Calculations on Co(PF3)2(a) → Co(PF3)(a) + PF3(a), CoSi(100), Co/Si termination with harmonic transition-state theory on optB88-vdW//rev-vdW-DF2 (remark: the same calculation in rev-vdW-DF2 missed its lab check on barriers; a bond is so stretched that an adsorbate may be little more than its pieces; no saddle, as the path falls straight to the products) yield a lg(k_fwd/s⁻¹) at 200 °C of 12.4, a lg(k_fwd/s⁻¹) at 300 °C of 12.4 and a lg(k_fwd/s⁻¹) at 400 °C of 12.4.
Calculations on the reaction Ni(tmeda)Cl2* + SiCl3* → Ni(tmeda)Cl* + SiCl4* on Si-terminated NiSi2(111) (tmeda: tetramethylethylenediamine) with harmonic transition-state theory on r2SCAN+rVV10//rev-vdW-DF2 (remark: the same calculation in rev-vdW-DF2 missed its lab check on barriers; close to its periodic image, so may depend on the cell's size; the path may rise further; only an estimate, as no saddle converged) yield a log10 of the forward rate coefficient in s⁻¹ per surface site at 200 °C, for unit coverages of the reactants of 5.6, a log10 of the forward rate coefficient in s⁻¹ per surface site at 300 °C, for unit coverages of the reactants of 6.7, a log10 of the forward rate coefficient in s⁻¹ per surface site at 400 °C, for unit coverages of the reactants of 7.5 and a base-10 logarithm of the per-site reverse rate constant in s⁻¹ at 300 °C and unit coverages of 3.3.
With harmonic transition-state theory on r2SCAN+rVV10//rev-vdW-DF2, we obtain for *RhO(CH2CHCH2) → *Rh(CH2CHCH2) + *O over Rh(111) (remark: the same calculation in rev-vdW-DF2 missed its lab check on barriers; the slab's lower magnetic state isn't used) a lg(k_fwd/s⁻¹) at 200 °C of 11.1, a lg(k_fwd/s⁻¹) at 300 °C of 11.4, a lg(k_fwd/s⁻¹) at 400 °C of 11.6 and a base-10 logarithm of the per-site reverse rate constant in s⁻¹ at 300 °C and unit coverages of 11.1.
Calculations on the reaction Al(N(CH3)2)2(iPr-amd)* → Al(N(CH3)2)(iPr-amd)* + N(CH3)2* on Al-terminated θ-CuAl2(001) (iPr-amd: N,N'-diisopropylacetamidinate) with harmonic transition-state theory on r2SCAN+rVV10//rev-vdW-DF2 (remark: the same calculation in rev-vdW-DF2 missed its lab check on barriers) yield a lg(k_fwd/s⁻¹) at 200 °C of 3.6, a lg(k_fwd/s⁻¹) at 300 °C of 5.3, a lg(k_fwd/s⁻¹) at 400 °C of 6.4, a base-10 logarithm of the per-site reverse rate constant in s⁻¹ at 300 °C and unit coverages of 1.6 and a log10 of the reactive sticking coefficient at 300 °C of 0.0.
Calculations on the elementary step Ir(CH2CHCH2)2* + O* → Ir(CH2CHCH2)* + CH2CH(CH2)O* on Ir(111) with harmonic transition-state theory on rev-vdW-DF2 (remark: this method missed its lab check on barriers; the barrier may be far too high, as the path may not begin at the reactant's lowest pose; only an estimate, as no saddle converged) yield a log10 of the forward rate coefficient in s⁻¹ per surface site at 200 °C, for unit coverages of the reactants of -7.1, a log10 of the forward rate coefficient in s⁻¹ per surface site at 300 °C, for unit coverages of the reactants of -3.6, a log10 of the forward rate coefficient in s⁻¹ per surface site at 400 °C, for unit coverages of the reactants of -1.1 and a base-10 logarithm of the per-site reverse rate constant in s⁻¹ at 300 °C and unit coverages of -1.7.
Calculations on the fragmentation of the adsorbed aluminum amidinate Al(Me-amd)(C2H5)2 into adsorbed Al(Me-amd)(C2H5) and adsorbed C2H5 on RhAl(110) terminated by a plane of aluminum and rhodium atoms (Me-amd: N,N'-dimethylacetamidinate) with harmonic transition-state theory on optB88-vdW//rev-vdW-DF2 (remark: the same calculation in rev-vdW-DF2 missed its lab check on barriers) yield a lg(k_fwd/s⁻¹) at 200 °C of 11.0, a lg(k_fwd/s⁻¹) at 300 °C of 11.4, a lg(k_fwd/s⁻¹) at 400 °C of 11.7, a base-10 logarithm of the per-site reverse rate constant in s⁻¹ at 300 °C and unit coverages of 7.0 and a log10 of the reactive sticking coefficient at 300 °C of 0.0.
With harmonic transition-state theory on optB88-vdW//rev-vdW-DF2, we obtain for the reaction Ti(CH3CH(CH3)O)2* → Ti(CH3CH(CH3)O)(CH3C(CH3)O)* + H* on N/Ti-terminated TiN(100) (remark: the same calculation in rev-vdW-DF2 missed its lab check on barriers; the barrier may be too low, as DFT didn't follow the whole path) a lg(k_fwd/s⁻¹) at 200 °C of 3.1, a lg(k_fwd/s⁻¹) at 300 °C of 4.8 and a lg(k_fwd/s⁻¹) at 400 °C of 6.0.
With harmonic transition-state theory on rev-vdW-DF2, we obtain for *SiHF → *SiH + *F on Mo5Si3(110) (Si-terminated) (remark: this method missed its lab check on barriers) a lg(k_fwd/s⁻¹) at 200 °C of 3.8, a lg(k_fwd/s⁻¹) at 300 °C of 5.3, a lg(k_fwd/s⁻¹) at 400 °C of 6.3 and a base-10 logarithm of the per-site reverse rate constant in s⁻¹ at 300 °C and unit coverages of 8.0.
Calculations on the reaction Ru(acac)2(CO)2* → Ru(CH3C(O)CHC(CH2)O)(acac)(CO)2* + H* on Ru(0001) precovered with 1.9 acac per nm² (1.59 nm² cell, acac: acetylacetonate) with harmonic transition-state theory on rev-vdW-DF2 (remark: this method missed its lab check on clean surfaces' barriers; may be too fast, as any rise to the separated fragments isn't counted) yield a lg(k_fwd/s⁻¹) at 200 °C of 11.3, a lg(k_fwd/s⁻¹) at 300 °C of 11.6 and a lg(k_fwd/s⁻¹) at 400 °C of 11.7.
With harmonic transition-state theory on rev-vdW-DF2, we obtain for the reaction CH2OH* → CHOH* + H* on Si-terminated PtSi(011) (axes b < a < c) (remark: this method missed its lab check on barriers; the barrier may be too low, as DFT didn't follow the whole path) a lg(k_fwd/s⁻¹) at 200 °C of 0.5, a lg(k_fwd/s⁻¹) at 300 °C of 2.6, a lg(k_fwd/s⁻¹) at 400 °C of 4.1 and a base-10 logarithm of the per-site reverse rate constant in s⁻¹ at 300 °C and unit coverages of 5.3.
Calculations on the reaction Ta(NH3)F2* → Ta(NH3)F* + F* on N-terminated ε-TaN(10-11) with harmonic transition-state theory on RPBE//rev-vdW-DF2 yield a lg(k_fwd/s⁻¹) at 200 °C of 4.3, a lg(k_fwd/s⁻¹) at 300 °C of 5.9, a lg(k_fwd/s⁻¹) at 400 °C of 7.0 and a base-10 logarithm of the per-site reverse rate constant in s⁻¹ at 300 °C and unit coverages of 2.0.
Calculations on *SiCl2I → *SiClI + *Cl on TaSi2(10-12) (Si-terminated) with harmonic transition-state theory on RPBE//rev-vdW-DF2 yield a lg(k_fwd/s⁻¹) at 200 °C of 10.8, a lg(k_fwd/s⁻¹) at 300 °C of 11.1, a lg(k_fwd/s⁻¹) at 400 °C of 11.3 and a base-10 logarithm of the per-site reverse rate constant in s⁻¹ at 300 °C and unit coverages of 10.8.